Compound; Space group; System; Functional; Surface energy [J/m²]
ZrTiTa4O8N4; P-1; (121) surface; DFT-r2SCAN; 1.26